Simulation summary

With AM05, we obtain for MoAg in Cmmm (+1.5% uniaxial strain along [100]) a mean density of states in a window of roughly ±0.2 eV centred on E_F of 0.677 states/eV per atom, an average Fermi velocity of 5.644 10⁵ m/s, a strain energy of 0.623 meV per atom and a tension-positive uniaxial stress of 0.618 GPa.
Calculations on Ti2LaKO6 in #38 (on the lattice of KLaZr2O6) with WC yield a m_e* of 1.89 m0.
Calculations on SnSi2CGe2 in #156 with rev-vdW-DF2 yield an a-axis length of 3.208 Å, a lattice parameter c of 12.32 Å, a volumetric mass density of 5.023 g/cm³ and a mean distance to the closest neighbouring atom of 2.243 Å.
Calculations on AlNbTiC in #164 (+2.4% uniaxial strain along [0001]) with SCAN yield a mean density of states in a window of roughly ±0.2 eV centred on E_F of 0.284 states/eV per atom.
With SevenNet-0 (machine-learned potential), we obtain for Pb2Cs2Br3Cl3 in #166 an average volume per atom of 40.6 Å^3/atom.
Calculations on NaS in #225 with r2SCAN yield a mean density of states in a window of roughly ±0.2 eV centred on E_F of 1.795 states/eV per atom and an average Fermi velocity of 2.104 10⁵ m/s.
With PET-MAD-S 1.6 (machine-learned potential), we obtain for ordered Cd0.5Zn0.5O in #8 an average volume per atom of 13.8 Å^3/atom.
With LDA, we obtain for FeCoNi2B4 in Pm an average volume per atom of 7.5 Å^3/atom.
With LDA, we obtain for Zn4P3 in #166 a minimum optical phonon frequency ω_min at the Γ point (imaginary modes negative) of 35.67 cm-1.
Calculations on TiWMoHfO8 in #47 (+2% biaxial strain in the (100) plane) with PET-OMat-S (machine-learned potential) (remark: doubtful: it relaxed to a cell whose proportions differ from the given one's by over 8%) yield an average volume per atom of 12.3 Å^3/atom.
Calculations on a sheet of HfSeTe (+3% biaxial strain in its plane) with r2SCAN yield a strain energy of 17.54 meV per atom and an average in-plane stress (tensile positive) of 2.115 N/m.
With PET-OMat-S+D3(BJ) (machine-learned potential), we obtain for rock salt BaTe in #225 (remark: without LO-TO splitting) a highest phonon wavenumber at q = 0 (without LO–TO splitting) of 95 cm-1.
Calculations on V2Ni in #225 with PET-OMat-S (machine-learned potential) (remark: without LO-TO splitting) yield a highest phonon wavenumber at q = 0 (without LO–TO splitting) of 226 cm-1.
With PBEsol, we obtain for Ti3TaSi4 in #47 a formation energy of -0.52 eV per atom.
With PBE, we obtain for Ga3In3P5As in #156 a formation energy of -0.28 eV per atom.
Calculations on NbSF2 in P4/mmm (-4.5% biaxial strain in the (001) plane) with PBEsol yield a mean density of states in a window of roughly ±0.2 eV centred on E_F of 0.377 states/eV per atom, an average Fermi velocity of 5.847 10⁵ m/s, a strain energy of 80.86 meV per atom and a mean in-plane normal stress in the tension-positive convention of -16.60 GPa.